Relaxed structures from a DFT study of Cr on W's site at the coherent twin boundary on (112) in W (Im-3m)

They can include metastable forms and reference structures, such as a clean host or a free molecule. Learned potentials proposed many of the starting structures, and made any amorphous part.

A guest at one site (CrW167, net moment 1 μB), relaxed in r2SCAN with the slip held:
168
Lattice="0 -8.9631 0 8.2331 4.4815 0 0 0 36.4246" pbc="T T T"
W 0.916 -6.722 1.219
W 3.661 -6.722 1.219
W 0.916 -2.241 1.219
W 3.66 -2.241 1.219
W 6.406 -2.241 1.22
W 6.405 2.241 1.219
W 0.005 -4.481 2.515
W 2.748 -4.481 2.514
W 5.492 -4.481 2.514
W 0.005 0 2.515
W 2.748 0 2.514
W 5.492 0 2.514
W 1.836 -6.722 3.813
W 1.837 -2.241 3.812
W 4.582 -2.241 3.811
W 7.326 -2.241 3.812
W 4.581 2.241 3.812
W 7.325 2.241 3.81
W 0.925 -4.483 5.1
W 3.669 -4.482 5.099
W 6.416 -4.479 5.098
W 0.925 0.001 5.1
W 3.669 0 5.099
W 6.416 -0.002 5.098
W 0.009 -6.722 6.417
W 2.738 -6.722 6.401
W 0 -2.241 6.397
W 2.741 -2.241 6.398
W 5.491 -2.241 6.398
W 5.49 2.241 6.398
W 1.827 -4.496 7.667
W 4.576 -4.483 7.656
W 7.33 -4.476 7.665
W 1.827 0.015 7.667
W 4.576 0.002 7.656
W 7.33 -0.006 7.665
Cr 0.901 -6.722 9.022
W 3.62 -6.722 9.022
W 0.903 -2.241 9.022
W 3.66 -2.241 9.022
W 6.408 -2.241 9.022
W 6.382 2.241 9.022
W 1.827 -4.496 10.378
W 4.576 -4.483 10.389
W 7.33 -4.476 10.38
W 1.827 0.015 10.378
W 4.576 0.002 10.389
W 7.33 -0.006 10.38
W 0.009 -6.722 11.628
W 2.738 -6.722 11.644
W 0 -2.241 11.648
W 2.741 -2.241 11.647
W 5.491 -2.241 11.647
W 5.49 2.241 11.647
W 0.925 -4.483 12.945
W 3.669 -4.482 12.946
W 6.416 -4.479 12.947
W 0.925 0.001 12.945
W 3.669 0 12.946
W 6.416 -0.002 12.947
W 1.836 -6.722 14.231
W 1.837 -2.241 14.233
W 4.582 -2.241 14.233
W 7.326 -2.241 14.233
W 4.581 2.241 14.233
W 7.325 2.241 14.235
W 0.005 -4.481 15.53
W 2.748 -4.481 15.531
W 5.492 -4.481 15.53
W 0.005 0 15.53
W 2.748 0 15.531
W 5.492 0 15.53
W 0.916 -6.722 16.826
W 3.661 -6.722 16.826
W 0.916 -2.241 16.826
W 3.66 -2.241 16.826
W 6.406 -2.241 16.825
W 6.405 2.241 16.826
W 1.83 -4.482 18.121
W 4.574 -4.481 18.121
W 7.318 -4.482 18.122
W 1.83 0 18.121
W 4.574 0 18.121
W 7.318 0 18.122
W 2.743 -6.722 19.417
W 2.743 -2.241 19.417
W 5.487 -2.241 19.417
W 8.232 -2.241 19.417
W 5.487 2.241 19.417
W 8.232 2.241 19.417
W 0.911 -4.482 20.713
W 3.655 -4.482 20.713
W 6.4 -4.482 20.713
W 0.911 0 20.713
W 3.655 0 20.713
W 6.4 0 20.713
W 1.822 -6.722 22.01
W 1.823 -2.241 22.01
W 4.567 -2.241 22.01
W 7.311 -2.241 22.01
W 4.567 2.241 22.01
W 7.311 2.241 22.01
W 2.734 -4.482 23.298
W 5.478 -4.482 23.298
W 8.222 -4.482 23.298
W 2.734 0 23.298
W 5.478 0 23.298
W 8.222 0 23.298
W 0.916 -6.722 24.598
W 3.66 -6.722 24.598
W 0.915 -2.241 24.598
W 3.66 -2.241 24.598
W 6.404 -2.241 24.599
W 6.404 2.241 24.599
W 1.824 -4.481 25.863
W 4.568 -4.482 25.863
W 7.313 -4.482 25.863
W 1.824 0 25.863
W 4.568 0 25.863
W 7.313 0 25.863
W 0.013 -6.722 27.235
W 2.758 -6.722 27.235
W 0.013 -2.241 27.235
W 2.758 -2.241 27.235
W 5.502 -2.241 27.235
W 5.502 2.241 27.235
W 1.824 -4.481 28.606
W 4.568 -4.482 28.606
W 7.313 -4.482 28.606
W 1.824 0 28.606
W 4.568 0 28.606
W 7.313 0 28.606
W 0.916 -6.722 29.871
W 3.66 -6.722 29.871
W 0.915 -2.241 29.871
W 3.66 -2.241 29.871
W 6.404 -2.241 29.871
W 6.404 2.241 29.871
W 2.734 -4.482 31.172
W 5.478 -4.482 31.171
W 8.222 -4.482 31.171
W 2.734 0 31.172
W 5.478 0 31.171
W 8.222 0 31.171
W 1.822 -6.722 32.459
W 1.823 -2.241 32.459
W 4.567 -2.241 32.459
W 7.311 -2.241 32.459
W 4.567 2.241 32.459
W 7.311 2.241 32.459
W 0.911 -4.482 33.756
W 3.655 -4.482 33.756
W 6.4 -4.482 33.756
W 0.911 0 33.756
W 3.655 0 33.756
W 6.4 0 33.756
W 2.743 -6.722 35.052
W 2.743 -2.241 35.052
W 5.487 -2.241 35.052
W 8.232 -2.241 35.053
W 5.487 2.241 35.052
W 8.232 2.241 35.052
W 1.83 -4.482 36.348
W 4.574 -4.481 36.348
W 7.318 -4.482 36.348
W 1.83 0 36.348
W 4.574 0 36.348
W 7.318 0 36.348

A guest at one site (CrW167), relaxed in r2SCAN with the slip held:
168
Lattice="0 -8.9631 0 8.2331 4.4815 0 0 0 36.4246" pbc="T T T"
W 0.917 -6.722 1.222
W 3.661 -6.722 1.222
W 0.917 -2.241 1.222
W 3.661 -2.241 1.222
W 6.405 -2.241 1.222
W 6.405 2.241 1.222
W 0.004 -4.482 2.518
W 2.749 -4.482 2.519
W 5.494 -4.482 2.518
W 0.006 0 2.52
W 2.749 0 2.519
W 5.493 0 2.518
W 1.838 -6.724 3.817
W 1.838 -2.239 3.817
W 4.58 -2.241 3.816
W 7.328 -2.242 3.814
W 4.58 2.241 3.816
W 7.328 2.242 3.814
W 0.927 -4.482 5.101
W 3.671 -4.482 5.101
W 6.419 -4.482 5.102
W 0.936 0 5.12
W 3.664 0 5.103
W 6.412 0 5.103
W 0.004 -6.73 6.397
W 2.734 -6.745 6.41
W 0.004 -2.233 6.397
W 2.734 -2.219 6.41
W 5.487 -2.24 6.398
W 5.487 2.24 6.398
Cr 1.836 0 7.605
W 1.831 -4.482 7.651
W 4.584 -4.482 7.657
W 7.365 -4.482 7.659
W 4.54 0 7.661
W 7.316 0 7.662
W 0.908 -6.745 9.005
W 3.641 -6.729 9.008
W 0.908 -2.218 9.005
W 3.641 -2.234 9.008
W 6.394 -2.245 9.019
W 6.394 2.245 9.019
W 1.834 0 10.31
W 1.835 -4.482 10.38
W 4.572 -4.482 10.39
W 7.318 -4.482 10.39
W 4.59 0 10.387
W 7.331 0 10.386
W 0.004 -6.726 11.64
W 2.742 -6.73 11.641
W 0.004 -2.237 11.64
W 2.742 -2.233 11.641
W 5.488 -2.24 11.649
W 5.488 2.24 11.649
W 0.928 -4.482 12.945
W 3.668 -4.482 12.946
W 6.414 -4.482 12.948
W 0.927 0 12.936
W 3.665 0 12.936
W 6.418 0 12.947
W 1.837 -6.724 14.23
W 1.837 -2.24 14.23
W 4.581 -2.24 14.233
W 7.326 -2.241 14.233
W 4.581 2.24 14.233
W 7.326 2.241 14.233
W 0.005 -4.482 15.53
W 2.748 -4.482 15.529
W 5.493 -4.482 15.53
W 0.005 0 15.526
W 2.748 0 15.528
W 5.491 0 15.528
W 0.917 -6.723 16.824
W 3.66 -6.722 16.825
W 0.917 -2.24 16.824
W 3.66 -2.241 16.825
W 6.406 -2.241 16.825
W 6.406 2.241 16.825
W 1.83 -4.482 18.121
W 4.574 -4.482 18.121
W 7.319 -4.482 18.121
W 1.829 0 18.12
W 4.574 0 18.12
W 7.318 0 18.121
W 2.743 -6.722 19.417
W 2.743 -2.241 19.417
W 5.487 -2.241 19.417
W 8.232 -2.241 19.417
W 5.487 2.241 19.417
W 8.232 2.241 19.417
W 0.911 -4.482 20.713
W 3.655 -4.482 20.713
W 6.4 -4.482 20.713
W 0.911 0 20.713
W 3.655 0 20.713
W 6.4 0 20.713
W 1.822 -6.722 22.01
W 1.822 -2.241 22.01
W 4.567 -2.241 22.01
W 7.311 -2.241 22.01
W 4.567 2.241 22.01
W 7.311 2.241 22.01
W 2.733 -4.482 23.298
W 5.478 -4.482 23.298
W 8.222 -4.482 23.298
W 2.733 0 23.298
W 5.477 0 23.298
W 8.222 0 23.298
W 0.915 -6.722 24.599
W 3.659 -6.722 24.599
W 0.915 -2.241 24.599
W 3.659 -2.241 24.599
W 6.404 -2.241 24.599
W 6.404 2.241 24.599
W 1.823 -4.482 25.865
W 4.568 -4.482 25.865
W 7.312 -4.482 25.865
W 1.823 0 25.865
W 4.568 0 25.865
W 7.312 0 25.864
W 0.011 -6.722 27.236
W 2.756 -6.722 27.236
W 0.011 -2.241 27.236
W 2.756 -2.241 27.236
W 5.5 -2.241 27.236
W 5.5 2.241 27.236
W 1.823 -4.482 28.608
W 4.567 -4.482 28.608
W 7.311 -4.482 28.607
W 1.823 0 28.608
W 4.567 0 28.608
W 7.311 0 28.607
W 0.915 -6.722 29.873
W 3.659 -6.722 29.873
W 0.915 -2.241 29.873
W 3.659 -2.241 29.873
W 6.403 -2.241 29.873
W 6.403 2.241 29.873
W 2.733 -4.482 31.174
W 5.478 -4.482 31.174
W 8.222 -4.482 31.174
W 2.733 0 31.174
W 5.478 0 31.174
W 8.222 0 31.174
W 1.823 -6.722 32.462
W 1.823 -2.241 32.462
W 4.567 -2.241 32.462
W 7.312 -2.241 32.462
W 4.567 2.241 32.462
W 7.312 2.241 32.462
W 0.911 -4.482 33.759
W 3.656 -4.482 33.759
W 6.4 -4.482 33.759
W 0.911 0 33.76
W 3.656 0 33.759
W 6.4 0 33.759
W 2.743 -6.722 35.055
W 2.743 -2.241 35.055
W 5.488 -2.241 35.056
W 8.232 -2.241 35.055
W 5.488 2.241 35.056
W 8.232 2.241 35.055
W 1.83 -4.482 36.351
W 4.574 -4.482 36.351
W 7.319 -4.482 36.352
W 1.83 0 36.351
W 4.574 0 36.351
W 7.319 0 36.351

A guest at one site (CrW167), relaxed in r2SCAN with the slip held:
168
Lattice="0 -8.9631 0 8.2331 4.4815 0 0 0 36.4246" pbc="T T T"
W 0.915 -6.722 1.223
W 3.659 -6.722 1.222
W 0.916 -2.241 1.221
W 3.661 -2.241 1.221
W 6.406 -2.241 1.224
W 6.405 2.241 1.22
W 0.004 -4.484 2.518
W 2.747 -4.481 2.517
W 5.494 -4.48 2.515
W 0.004 0.003 2.518
W 2.747 0 2.517
W 5.494 -0.001 2.515
W 1.831 -6.722 3.817
W 1.836 -2.241 3.812
W 4.586 -2.241 3.813
W 7.335 -2.241 3.834
W 4.583 2.241 3.813
W 7.328 2.241 3.811
W 0.92 -4.5 5.104
W 3.669 -4.483 5.095
W 6.423 -4.472 5.097
W 0.92 0.019 5.104
W 3.669 0.002 5.095
W 6.423 -0.009 5.097
Cr 0.001 -6.722 6.378
W 2.719 -6.722 6.389
W 0 -2.241 6.39
W 2.746 -2.241 6.39
W 5.515 -2.241 6.389
W 5.492 2.241 6.393
W 1.827 -4.492 7.643
W 4.586 -4.48 7.648
W 7.34 -4.452 7.634
W 1.827 0.01 7.643
W 4.586 -0.002 7.648
W 7.34 -0.03 7.634
W 0.895 -6.722 8.991
W 3.646 -6.722 9.012
W 0.9 -2.241 9.011
W 3.647 -2.241 9.012
W 6.397 -2.241 9.006
W 6.393 2.241 9.014
W 1.834 -4.485 10.381
W 4.578 -4.482 10.385
W 7.322 -4.484 10.375
W 1.834 0.003 10.381
W 4.578 0 10.385
W 7.322 0.003 10.375
W 2.742 -6.722 11.646
W 0 -2.241 11.646
W 2.742 -2.241 11.647
W 5.488 -2.241 11.648
W 8.231 -2.241 11.639
W 5.487 2.241 11.647
W 0.924 -4.482 12.946
W 3.669 -4.482 12.947
W 6.414 -4.481 12.946
W 0.924 0 12.946
W 3.669 0 12.947
W 6.414 0 12.946
W 1.835 -6.722 14.233
W 1.836 -2.241 14.235
W 4.581 -2.241 14.235
W 7.325 -2.241 14.234
W 4.581 2.241 14.235
W 7.325 2.241 14.235
W 0.004 -4.482 15.531
W 2.748 -4.481 15.531
W 5.492 -4.481 15.531
W 0.004 0 15.531
W 2.748 0 15.531
W 5.492 0 15.531
W 0.916 -6.722 16.827
W 3.661 -6.722 16.827
W 0.916 -2.241 16.827
W 3.661 -2.241 16.827
W 6.405 -2.241 16.827
W 6.405 2.241 16.827
W 1.83 -4.482 18.123
W 4.574 -4.482 18.123
W 7.318 -4.482 18.123
W 1.83 0 18.123
W 4.574 0 18.123
W 7.318 0 18.123
W 2.743 -6.722 19.419
W 2.743 -2.241 19.419
W 5.488 -2.241 19.419
W 8.232 -2.241 19.419
W 5.488 2.241 19.419
W 8.232 2.241 19.419
W 0.912 -4.482 20.715
W 3.656 -4.482 20.715
W 6.4 -4.482 20.715
W 0.912 0 20.715
W 3.656 0 20.715
W 6.4 0 20.715
W 1.823 -6.722 22.012
W 1.823 -2.241 22.012
W 4.568 -2.241 22.012
W 7.312 -2.241 22.012
W 4.568 2.241 22.012
W 7.312 2.241 22.012
W 2.734 -4.482 23.3
W 5.479 -4.481 23.3
W 8.223 -4.482 23.3
W 2.734 0 23.3
W 5.479 0 23.3
W 8.223 0 23.3
W 0.916 -6.722 24.601
W 3.66 -6.722 24.601
W 0.916 -2.241 24.601
W 3.66 -2.241 24.601
W 6.405 -2.241 24.601
W 6.405 2.241 24.6
W 1.824 -4.481 25.866
W 4.569 -4.481 25.866
W 7.313 -4.482 25.866
W 1.824 0 25.866
W 4.569 0 25.866
W 7.313 0 25.866
W 0.013 -6.722 27.237
W 2.757 -6.722 27.237
W 0.013 -2.241 27.237
W 2.757 -2.241 27.237
W 5.502 -2.241 27.237
W 5.502 2.241 27.237
W 1.822 -4.481 28.608
W 4.566 -4.482 28.608
W 7.311 -4.482 28.608
W 1.822 0 28.608
W 4.566 0 28.608
W 7.311 0 28.608
W 0.914 -6.722 29.873
W 3.658 -6.722 29.873
W 0.914 -2.241 29.873
W 3.658 -2.241 29.873
W 6.403 -2.241 29.873
W 6.402 2.241 29.873
W 2.732 -4.482 31.174
W 5.477 -4.482 31.174
W 8.221 -4.482 31.174
W 2.732 0 31.174
W 5.477 0 31.174
W 8.221 0 31.174
W 1.821 -6.722 32.462
W 1.821 -2.241 32.462
W 4.565 -2.241 32.462
W 7.31 -2.241 32.462
W 4.565 2.241 32.462
W 7.31 2.241 32.462
W 0.91 -4.481 33.759
W 3.654 -4.481 33.759
W 6.398 -4.482 33.759
W 0.91 0 33.759
W 3.654 0 33.759
W 6.398 0 33.759
W 2.742 -6.722 35.055
W 2.742 -2.241 35.055
W 5.487 -2.241 35.056
W 8.23 -2.241 35.055
W 5.486 2.241 35.055
W 8.23 2.241 35.055
W 1.829 -4.481 36.35
W 1.829 0 36.35
W 4.573 -4.481 36.35
W 7.318 -4.481 36.351
W 4.573 -0.001 36.35
W 7.318 0 36.351

A guest at one site (CrW167), relaxed in r2SCAN with the slip held:
168
Lattice="0 -8.9631 0 8.2331 4.4815 0 0 0 36.4246" pbc="T T T"
Cr 0.916 -6.722 1.21
W 3.634 -6.722 1.211
W 0.916 -2.241 1.211
W 3.662 -2.241 1.21
W 6.432 -2.241 1.211
W 6.404 2.241 1.211
W 0.013 -8.942 2.489
W 0.013 -4.503 2.489
W 2.741 -4.49 2.496
W 5.496 -4.48 2.5
W 2.741 0.008 2.496
W 5.496 -0.001 2.5
W 1.828 -6.722 3.769
W 1.835 -2.241 3.792
W 4.581 -2.241 3.791
W 7.332 -2.241 3.784
W 4.577 2.241 3.791
W 7.328 2.241 3.791
W 0.926 -4.485 5.074
W 3.669 -4.483 5.078
W 6.416 -4.481 5.077
W 0.926 0.003 5.074
W 3.669 0.001 5.078
W 6.416 0 5.077
W 0.001 -6.722 6.376
W 2.742 -6.722 6.375
W 0 -2.241 6.377
W 2.744 -2.241 6.378
W 5.49 -2.241 6.377
W 5.488 2.241 6.377
W 1.836 -4.482 7.641
W 4.58 -4.482 7.642
W 7.325 -4.482 7.642
W 1.836 0 7.641
W 4.58 0.001 7.642
W 7.325 0 7.642
W 0.903 -6.722 9.013
W 3.647 -6.722 9.012
W 0.903 -2.241 9.013
W 3.648 -2.241 9.013
W 6.392 -2.241 9.013
W 6.392 2.241 9.013
W 1.836 -4.482 10.384
W 4.581 -4.482 10.384
W 7.325 -4.481 10.385
W 1.836 0 10.384
W 4.581 0 10.384
W 7.325 0 10.385
W 0 -6.722 11.65
W 2.745 -6.722 11.649
W 0 -2.241 11.649
W 2.744 -2.241 11.65
W 5.489 -2.241 11.65
W 5.489 2.241 11.649
W 0.926 -4.482 12.95
W 3.67 -4.482 12.95
W 6.415 -4.482 12.95
W 0.926 0 12.95
W 3.67 0 12.95
W 6.415 0 12.95
W 1.837 -6.722 14.238
W 1.837 -2.241 14.238
W 4.581 -2.241 14.238
W 7.325 -2.241 14.238
W 4.581 2.241 14.238
W 7.325 2.241 14.238
W 0.004 -4.482 15.535
W 2.748 -4.482 15.535
W 5.493 -4.482 15.535
W 0.004 0 15.535
W 2.748 0 15.535
W 5.493 0 15.535
W 0.916 -6.722 16.832
W 3.661 -6.722 16.832
W 0.916 -2.241 16.832
W 3.661 -2.241 16.832
W 6.405 -2.241 16.832
W 6.405 2.241 16.832
W 1.829 -4.482 18.127
W 4.574 -4.482 18.127
W 7.318 -4.482 18.127
W 1.829 0 18.127
W 4.574 0 18.127
W 7.318 0 18.127
W 2.743 -6.722 19.423
W 2.743 -2.241 19.423
W 5.487 -2.241 19.423
W 8.231 -2.241 19.423
W 5.487 2.241 19.423
W 8.232 2.241 19.423
W 0.911 -4.482 20.719
W 3.655 -4.482 20.719
W 6.399 -4.482 20.719
W 0.911 0 20.719
W 3.655 0 20.719
W 6.399 0 20.719
W 1.822 -6.722 22.016
W 1.822 -2.241 22.016
W 4.567 -2.241 22.016
W 7.311 -2.241 22.016
W 4.567 2.241 22.016
W 7.311 2.241 22.016
W 2.733 -4.482 23.304
W 5.478 -4.482 23.304
W 8.222 -4.482 23.304
W 2.733 0 23.304
W 5.478 0 23.304
W 8.222 0 23.304
W 0.915 -6.722 24.605
W 3.659 -6.722 24.605
W 0.915 -2.241 24.605
W 3.659 -2.241 24.605
W 6.404 -2.241 24.605
W 6.404 2.241 24.605
W 1.823 -4.482 25.87
W 4.568 -4.482 25.87
W 7.312 -4.481 25.87
W 1.823 0 25.87
W 4.568 0 25.87
W 7.312 0 25.87
W 0.012 -6.722 27.242
W 2.756 -6.722 27.242
W 0.012 -2.241 27.241
W 2.756 -2.241 27.242
W 5.5 -2.241 27.242
W 5.5 2.241 27.241
W 1.823 -4.481 28.613
W 4.567 -4.481 28.613
W 7.311 -4.482 28.613
W 1.823 0 28.613
W 4.567 0 28.613
W 7.311 0 28.613
W 0.914 -6.722 29.878
W 3.659 -6.722 29.878
W 0.915 -2.241 29.878
W 3.659 -2.241 29.878
W 6.404 -2.241 29.879
W 6.404 2.241 29.878
W 2.733 -4.481 31.179
W 5.477 -4.481 31.178
W 8.222 -4.481 31.179
W 2.733 0 31.179
W 5.477 -0.001 31.178
W 8.222 0 31.179
W 1.822 -6.722 32.468
W 1.822 -2.241 32.466
W 4.567 -2.241 32.466
W 7.313 -2.241 32.469
W 4.565 2.241 32.467
W 7.311 2.241 32.465
W 0.911 -4.485 33.765
W 3.654 -4.482 33.763
W 6.401 -4.48 33.762
W 0.911 0.003 33.765
W 3.654 0 33.763
W 6.401 -0.001 33.762
W 0.008 -6.722 35.079
W 2.736 -6.722 35.063
W 0.001 -2.241 35.056
W 2.741 -2.241 35.057
W 5.492 -2.241 35.057
W 5.488 2.241 35.057
W 4.571 -4.483 36.347
W 7.326 -4.473 36.35
W 4.571 0.001 36.347
W 7.326 -0.008 36.35
W 1.821 -4.503 36.358
W 1.821 0.021 36.358

A guest at one site (CrW167), relaxed in r2SCAN with the slip held:
168
Lattice="0 -8.9631 0 8.2331 4.4815 0 0 0 36.4246" pbc="T T T"
W 0.925 -6.743 1.194
W 3.653 -6.731 1.202
W 0.925 -2.22 1.194
W 3.653 -2.233 1.202
W 6.408 -2.242 1.205
W 6.408 2.242 1.205
W 0.006 -4.482 2.495
W 2.746 -4.482 2.496
W 5.492 -4.482 2.495
W 0.011 0 2.488
W 2.739 0 2.473
W 5.488 0 2.495
W 1.836 -6.725 3.787
W 1.836 -2.238 3.787
W 4.579 -2.239 3.791
W 7.327 -2.241 3.79
W 4.579 2.239 3.791
W 7.327 2.241 3.79
W 0.926 -4.482 5.077
W 3.67 -4.482 5.079
W 6.416 -4.482 5.077
W 0.926 0 5.076
W 3.668 0 5.075
W 6.414 0 5.078
W 0 -6.722 6.378
W 2.744 -6.723 6.378
W 0 -2.241 6.378
W 2.744 -2.24 6.378
W 5.489 -2.24 6.378
W 5.489 2.24 6.378
W 1.837 -4.482 7.643
W 4.58 -4.482 7.643
W 7.325 -4.482 7.643
W 1.836 0 7.642
W 4.58 0 7.642
W 7.326 0 7.643
W 0.903 -6.722 9.014
W 3.648 -6.722 9.014
W 0.903 -2.241 9.014
W 3.648 -2.241 9.014
W 6.392 -2.241 9.014
W 6.392 2.241 9.014
W 1.836 -4.482 10.385
W 4.581 -4.482 10.385
W 7.325 -4.482 10.385
W 1.837 0 10.385
W 4.581 0 10.385
W 7.325 0 10.385
W 0 -6.722 11.651
W 2.744 -6.722 11.651
W 0 -2.241 11.651
W 2.744 -2.241 11.651
W 5.489 -2.241 11.651
W 5.489 2.241 11.651
W 0.926 -4.482 12.951
W 3.67 -4.482 12.951
W 6.415 -4.482 12.952
W 0.926 0 12.951
W 3.67 0 12.951
W 6.415 0 12.952
W 1.837 -6.722 14.239
W 1.837 -2.241 14.239
W 4.581 -2.241 14.239
W 7.326 -2.241 14.239
W 4.581 2.241 14.239
W 7.326 2.241 14.239
W 0.004 -4.482 15.536
W 2.748 -4.482 15.536
W 5.493 -4.482 15.536
W 0.004 0 15.536
W 2.748 0 15.536
W 5.493 0 15.536
W 0.916 -6.722 16.833
W 3.661 -6.722 16.833
W 0.916 -2.241 16.833
W 3.661 -2.241 16.833
W 6.405 -2.241 16.833
W 6.405 2.241 16.833
W 1.83 -4.482 18.128
W 4.574 -4.482 18.128
W 7.318 -4.482 18.129
W 1.83 0 18.128
W 4.574 0 18.128
W 7.318 0 18.128
W 2.743 -6.722 19.424
W 2.743 -2.241 19.424
W 5.487 -2.241 19.424
W 8.232 -2.241 19.424
W 5.487 2.241 19.424
W 8.232 2.241 19.424
W 0.911 -4.482 20.721
W 3.655 -4.482 20.721
W 6.4 -4.482 20.721
W 0.911 0 20.721
W 3.655 0 20.721
W 6.399 0 20.721
W 1.822 -6.722 22.018
W 1.822 -2.241 22.018
W 4.567 -2.241 22.018
W 7.311 -2.241 22.018
W 4.567 2.241 22.018
W 7.311 2.241 22.018
W 2.733 -4.482 23.306
W 5.478 -4.482 23.305
W 8.222 -4.482 23.306
W 2.733 0 23.306
W 5.478 0 23.305
W 8.222 0 23.306
W 0.915 -6.722 24.606
W 3.659 -6.722 24.606
W 0.915 -2.241 24.606
W 3.659 -2.241 24.606
W 6.403 -2.241 24.606
W 6.403 2.241 24.606
W 1.823 -4.482 25.872
W 4.567 -4.482 25.872
W 7.312 -4.482 25.872
W 1.823 0 25.872
W 4.567 0 25.871
W 7.311 0 25.872
W 0.012 -6.722 27.243
W 2.756 -6.722 27.243
W 0.012 -2.241 27.243
W 2.756 -2.241 27.243
W 5.501 -2.241 27.243
W 5.501 2.241 27.243
W 1.823 -4.482 28.614
W 4.567 -4.482 28.614
W 7.312 -4.482 28.615
W 1.823 0 28.615
W 4.567 0 28.614
W 7.312 0 28.614
W 0.915 -6.723 29.879
W 3.659 -6.722 29.879
W 0.915 -2.24 29.879
W 3.659 -2.241 29.879
W 6.404 -2.242 29.879
W 6.404 2.242 29.879
W 2.733 -4.482 31.18
W 5.478 -4.482 31.179
W 8.224 -4.482 31.182
W 2.733 0 31.181
W 5.476 0 31.18
W 8.222 0 31.178
W 1.823 -6.725 32.47
W 1.823 -2.238 32.47
W 4.565 -2.241 32.467
W 7.313 -2.242 32.466
W 4.565 2.241 32.467
W 7.313 2.242 32.466
W 0.913 -4.482 33.761
W 3.653 -4.482 33.762
W 6.404 -4.482 33.762
W 0.921 0 33.784
W 3.648 0 33.769
W 6.4 0 33.762
W 0.006 -6.731 35.055
W 2.734 -6.743 35.063
W 0.006 -2.233 35.055
W 2.734 -2.22 35.063
W 5.484 -2.239 35.052
W 5.484 2.239 35.052
W 1.83 -4.482 36.341
W 4.575 -4.482 36.34
W 7.345 -4.482 36.341
Cr 1.83 0 36.341
W 4.547 0 36.341
W 7.317 0 36.341
